DFT results

| Crystal | Space group | System | Method | Remark | Result |
|---|---|---|---|---|---|
| GaAu₂BaSi | P4/nmm | neutral Si-site vacancy (V_Si), 30-atom cell, from the pure elements | PET-MAD-S 1.6 (machine-learned potential) | - | E_form 0.6 eV |
| (112̄0) NiCo₂Rh surface | P3m1 | 5.1 Å film | GGA-PBEsol | - | average distance from each atom to its closest neighbor 2.384 Å; slab thickness between the outermost nuclei 4.004 Å; minimum nearest-neighbour distance 2.336 Å |
| Pd₅Ca₄Ba | P4/mmm | Pt atom occupying a Pd lattice site (Pt_Pd) (13-fold site), 1 in 20 | r2SCAN meta-GGA | - | D(E) averaged from about 0.4 eV below to about 0.4 eV above EF 0.328 states/eV per atom |
| (100) Ni₈Mo surface | I4/mmm | 3.7 Å film | GGA-PBEsol | - | average distance from each atom to its closest neighbor 2.369 Å; slab thickness between the outermost nuclei 2.379 Å; minimum nearest-neighbour distance 2.247 Å |
| Rh3GeBi2 | Cmc21 | - | optB88-vdW | - | D(E) averaged from about 0.4 eV below to about 0.4 eV above EF 0.527 states/eV per atom |
| BeLiAs | P6₃mc | neutral Be-site vacancy (V_Be), 72-atom cell, from the pure elements | r2SCAN meta-GGA | - | E_form 1.2 eV |
| CaBi2O4 | Fdd2 | (110) surface, 8.2 Å film | MACE-MPA-0 (machine-learned potential) | - | surface energy per unit area 0.3 J/m2 |
| Cd₅MgS₄Te₂ | P3m1 | neutral S-site vacancy (V_S) (site 4 of 4), 36-atom cell, from the pure elements | optB88-vdW | doubtful: it includes the strain energy of another functional's geometry | E_form 2.6 eV |
| Ni₃Mn₂Si | P6₃/mmc | Zn atom occupying a Si lattice site (Zn_Si), 1 in 6 | GGA-PBEsol | - | substitution energy 1.7 eV |
| InPd₃Nb₁₂ | Pmmm | neutral Pd-site vacancy (V_Pd) (site 1 of 2), 32-atom cell | r²SCAN-L | - | D(E) averaged from about 0.4 eV below to about 0.4 eV above EF 1.106 states/eV per atom |
| BaRhPd2Ga4 | R-3m | neutral Ga vacancy (13-fold site), 32-atom cell | r²SCAN+SOC | - | D(E) averaged from about 0.4 eV below to about 0.4 eV above EF 0.424 states/eV per atom |
| (010) Al₃CuRu₂ surface | Cmmm | 6.2 Å film | vdW-DF-cx | doubtful: it includes the strain energy of another functional's geometry | surface energy per unit area 2.4 J/m2 |